Computed values

| compound | case | method | remark | result |
|---|---|---|---|---|
| non-crystalline In-Zn oxide of metal composition In:Zn = 2:1 | O atom (bonded to 2 In and 2 Zn at 2.00 to 2.09 Å), pristine, quenched model 7 | DFT (r2SCAN) | such values missed their lab check; a learned potential made the glass | quadrupole coupling C_Q of ¹⁷O -2.09 MHz; field-gradient asymmetry η 0.66 |
| amorphous In-Zn oxide (In:Zn = 1:1) | O atom (bonded to 2 In and 2 Zn at 1.99 to 2.20 Å), defect-free, quenched sample 6 | HSE06 on r2SCAN geometries | such values missed their lab check; a learned potential made the glass | quadrupole coupling C_Q of ¹⁷O 1.88 MHz |
| amorphous In-Ga-Zn oxide (In:Ga:Zn = 1:4:1) | O atom (bonded to 3 Ga; 3.08 Å from the defect) at an O vacancy (charge 0; the missing O was bonded to 3 Ga; nearest metals Ga at 1.5 Å, Ga at 1.7 Å, Ga at 2.5 Å, Ga at 3.3 Å and Ga at 3.5 Å) | LAK on r2SCAN geometries | such values missed their lab check; a learned potential made the glass | quadrupole coupling C_Q of ¹⁷O 3.99 MHz |
| non-crystalline In–Ga–Zn oxide with [In]:[Ga]:[Zn] = 2:3:1 | O atom (neighbours Ga at 1.82 Å (which has 5 O), Ga at 1.86 Å (5 O), In at 2.07 Å (5 O); 3.01 Å from the defect) at an O vacancy (charge 0; the missing O was bonded to 1 In and 2 Ga; nearest metals Ga at 1.6 Å, Ga at 1.6 Å, In at 2.3 Å, Ga at 3.5 Å and Ga at 3.8 Å) | LAK on r2SCAN geometries | such values missed their lab check; a learned potential made the glass; the sign means little, as η is near 1 | quadrupole coupling C_Q of ¹⁷O 4.23 MHz; field-gradient asymmetry η 0.94 |
| non-crystalline In–Ga–Zn oxide with [In]:[Ga]:[Zn] = 1:3:6 | O atom (bonded to 2 Ga and 1 Zn; 2.88 Å from the defect) at an O vacancy holding one H (charge -1; as H on metal; the missing O was bonded to 1 In, 1 Ga and 2 Zn; nearest metals Zn at 1.6 Å, Zn at 1.8 Å, Ga at 2.2 Å, In at 2.3 Å and Zn at 2.6 Å) | DFT (r2SCAN) | such values missed their lab check; a learned potential made the glass; it may ionize in a larger cell; metals trap two of the electrons, and in HSE06 such forms are almost never as stable as charge +1 | quadrupole coupling C_Q of ¹⁷O 4.75 MHz; field-gradient asymmetry η 0.59 |
| non-crystalline In-Ga oxide of metal composition In:Ga = 2:1 | O atom (bonded to 4 In at 2.07 to 2.46 Å), pristine, quenched model 7 | HSE06 on r2SCAN geometries | such values missed their lab check; a learned potential made the glass | quadrupole coupling C_Q of ¹⁷O 2.10 MHz |
| non-crystalline In–Ga–Zn oxide with [In]:[Ga]:[Zn] = 5:1:6 | O atom (bonded to 1 In and 3 Zn; 3.00 Å from the defect) at an O vacancy (charge 0; the missing O was bonded to 4 Zn; nearest metals Zn at 1.5 Å, Zn at 1.6 Å, Zn at 1.7 Å, Zn at 2.9 Å and Zn at 3.2 Å) | HSE06 on r2SCAN geometries | such values missed their lab check; a learned potential made the glass | quadrupole coupling C_Q of ¹⁷O -1.85 MHz |
| non-crystalline In-Zn oxide of metal composition In:Zn = 5:1 | O atom (bonded to 3 In; 3.98 Å from the defect) at interstitial H (charge -1; as a hydroxyl; nearest metals Zn at 2.5 Å, In at 2.6 Å, In at 2.6 Å, In at 2.7 Å and In at 3.1 Å) | HSE06 on r2SCAN geometries | such values missed their lab check; a learned potential made the glass; it may ionize in a larger cell; metals trap two of the electrons, and in HSE06 such forms are almost never as stable as charge +1; includes a lasting rearrangement of the glass | quadrupole coupling C_Q of ¹⁷O 5.56 MHz |
| non-crystalline In-Ga oxide of metal composition In:Ga = 3:1 | O atom (bonded to 4 In at 2.07 to 2.25 Å), pristine, quenched model 6 | DFT (r2SCAN) | such values missed their lab check; a learned potential made the glass | quadrupole coupling C_Q of ¹⁷O 2.83 MHz; field-gradient asymmetry η 0.28 |
| amorphous form of In₂O₃ | O atom (bonded to 4 In; 3.21 Å from the defect) at interstitial H (charge -1; as H on metal; nearest metals In at 1.9 Å, In at 2.0 Å, In at 2.9 Å, In at 3.3 Å and In at 3.4 Å) | DFT (r2SCAN) | such values missed their lab check; a learned potential made the glass; the structure isn't a minimum in HSE06; usually not the lowest form at this charge | quadrupole coupling C_Q of ¹⁷O -2.44 MHz; field-gradient asymmetry η 0.59 |
| non-crystalline In–Ga–Zn oxide with [In]:[Ga]:[Zn] = 1:1:2 | O atom (bonded to 2 In and 2 Zn at 1.90 to 2.20 Å), pristine, quenched model 7 | DFT (r2SCAN) | such values missed their lab check; a learned potential made the glass | quadrupole coupling C_Q of ¹⁷O -1.83 MHz; field-gradient asymmetry η 0.56 |
| amorphous Ga-Zn oxide (Ga:Zn = 5:1) | O atom (bonded to 3 Ga at 1.85 to 1.98 Å), defect-free, quenched sample 4 | DFT (r2SCAN) | such values missed their lab check; a learned potential made the glass | quadrupole coupling C_Q of ¹⁷O 6.12 MHz; field-gradient asymmetry η 0.44 |
| amorphous In-Ga-Zn oxide (In:Ga:Zn = 10:1:1) | O atom (bonded to 2 In and 1 Zn; 3.19 Å from the defect) at an O vacancy (charge +2; the missing O was bonded to 2 In and 1 Zn; nearest metals Zn at 2.2 Å, In at 2.3 Å, In at 2.9 Å, Ga at 3.0 Å and In at 3.6 Å) | LAK on r2SCAN geometries | such values missed their lab check; a learned potential made the glass | quadrupole coupling C_Q of ¹⁷O 5.08 MHz |
| non-crystalline In-Ga oxide of metal composition In:Ga = 1:5 | O atom (bonded to 4 Ga; 3.89 Å from the defect) at interstitial H (charge -1; as H on metal; nearest metals Ga at 1.6 Å, Ga at 1.7 Å, Ga at 2.7 Å, Ga at 3.1 Å and Ga at 3.1 Å) | HSE06 on r2SCAN geometries | such values missed their lab check; a learned potential made the glass; usually not the lowest form at this charge; the sign means little, as η is near 1 | quadrupole coupling C_Q of ¹⁷O -3.34 MHz |
| non-crystalline In–Ga–Zn oxide with [In]:[Ga]:[Zn] = 3:1:2 | O atom (bonded to 2 In and 2 Zn; 2.58 Å from the defect) at an O vacancy with one H 3.3 Å away (charge -1; as H on metal; the missing O was bonded to 3 In and 1 Zn; the metals nearest to the vacant site are In at 1.7 Å, In at 2.1 Å, In at 2.5 Å, In at 2.7 Å and Zn at 3.7 Å) | DFT (r2SCAN) | such values missed their lab check; a learned potential made the glass; it may ionize in a larger cell; metals trap two of the electrons, and in HSE06 such forms are almost never as stable as charge +1 | quadrupole coupling C_Q of ¹⁷O -0.96 MHz; field-gradient asymmetry η 0.79 |
| amorphous Ga-Zn oxide (Ga:Zn = 1:2) | O atom (neighbours Ga at 1.83 Å (which has 4 O), Zn at 1.92 Å (3 O), Zn at 2.03 Å (4 O); 2.67 Å from the defect) at an O vacancy holding one H (charge -1; as H on metal; the missing O was bonded to 1 Ga and 3 Zn; nearest metals Zn at 1.3 Å, Ga at 1.7 Å, Zn at 2.0 Å, Zn at 2.1 Å and Zn at 3.2 Å) | DFT (r2SCAN) | such values missed their lab check; a learned potential made the glass; it may ionize in a larger cell; metals trap two of the electrons, and in HSE06 such forms are almost never as stable as charge +1 | quadrupole coupling C_Q of ¹⁷O 4.25 MHz; field-gradient asymmetry η 0.27 |
| non-crystalline In–Ga–Zn oxide with [In]:[Ga]:[Zn] = 1:2:1 | O atom (bonded to 1 In and 2 Ga; 3.77 Å from the defect) at an O vacancy holding two H (charge 0; as two H on metals; the missing O was bonded to 2 Ga and 1 Zn; nearest metals Zn at 1.7 Å, Ga at 1.9 Å, Ga at 2.1 Å, Ga at 3.1 Å and Zn at 3.3 Å) | LAK on r2SCAN geometries | such values missed their lab check; a learned potential made the glass | quadrupole coupling C_Q of ¹⁷O 4.78 MHz |
| amorphous Ga2O3 | O atom (bonded to 2 Ga; 3.32 Å from the defect) at an O vacancy holding one H (charge +1; as H on metal; the missing O was bonded to 3 Ga; nearest metals Ga at 1.7 Å, Ga at 1.9 Å, Ga at 2.3 Å, Ga at 3.0 Å and Ga at 3.7 Å) | DFT (r2SCAN) | such values missed their lab check; a learned potential made the glass | quadrupole coupling C_Q of ¹⁷O 4.37 MHz; field-gradient asymmetry η 0.89 |
| non-crystalline In-Zn oxide of metal composition In:Zn = 1:5 | O atom (bonded to 4 Zn; 3.05 Å from the defect) at interstitial H (charge +1; as a hydroxyl; nearest metals Zn at 2.3 Å, Zn at 2.3 Å, Zn at 2.6 Å, Zn at 2.6 Å and Zn at 2.7 Å) | DFT (r2SCAN) | such values missed their lab check; a learned potential made the glass | quadrupole coupling C_Q of ¹⁷O -1.17 MHz; field-gradient asymmetry η 0.46 |
| non-crystalline In-Ga oxide of metal composition In:Ga = 1:1 | O atom (bonded to 2 In and 2 Ga at 1.86 to 2.48 Å), pristine, quenched model 5 | DFT (r2SCAN) | such values missed their lab check; a learned potential made the glass | quadrupole coupling C_Q of ¹⁷O -3.21 MHz; field-gradient asymmetry η 0.47 |
| amorphous Ga-Zn oxide (Ga:Zn = 1:5) | O atom (bonded to 1 Ga and 3 Zn; 3.67 Å from the defect) at an O vacancy (charge 0; the missing O was bonded to 1 Ga and 2 Zn; nearest metals Ga at 1.5 Å, Zn at 1.5 Å, Zn at 1.8 Å, Ga at 3.1 Å and Zn at 3.2 Å) | DFT (r2SCAN) | such values missed their lab check; a learned potential made the glass; the sign means little, as η is near 1 | quadrupole coupling C_Q of ¹⁷O 2.75 MHz; field-gradient asymmetry η 0.90 |
| non-crystalline Ga-Zn oxide of metal composition Ga:Zn = 2:1 | O atom (bonded to 2 Ga and 1 Zn; 3.45 Å from the defect) at interstitial H (charge +1; as a hydroxyl; nearest metals Ga at 2.3 Å, Ga at 2.4 Å, Ga at 2.6 Å, Zn at 2.6 Å and Zn at 3.0 Å) | DFT (r2SCAN) | such values missed their lab check; a learned potential made the glass; the sign means little, as η is near 1 | quadrupole coupling C_Q of ¹⁷O 4.99 MHz; field-gradient asymmetry η 0.92 |
| amorphous In-Zn oxide (In:Zn = 1:3) | O atom (bonded to 2 In and 2 Zn; 2.76 Å from the defect) at an O vacancy holding two H (charge +2; as one H on metal and a hydroxyl; the missing O was bonded to 1 In and 3 Zn; nearest metals In at 1.9 Å, Zn at 2.2 Å, Zn at 2.2 Å, Zn at 2.3 Å and In at 3.3 Å) | HSE06 on r2SCAN geometries | such values missed their lab check; a learned potential made the glass | quadrupole coupling C_Q of ¹⁷O -2.56 MHz |
| non-crystalline In–Ga–Zn oxide with [In]:[Ga]:[Zn] = 2:1:3 | O atom (bonded to 2 In and 2 Zn; 3.61 Å from the defect) at interstitial H (charge -1; as a hydroxyl; nearest metals Zn at 2.3 Å, In at 2.5 Å, Zn at 2.6 Å, In at 2.8 Å and In at 2.8 Å) | HSE06 on r2SCAN geometries | such values missed their lab check; a learned potential made the glass; it may ionize in a larger cell; metals trap two of the electrons, and in HSE06 such forms are almost never as stable as charge +1 | quadrupole coupling C_Q of ¹⁷O 2.60 MHz |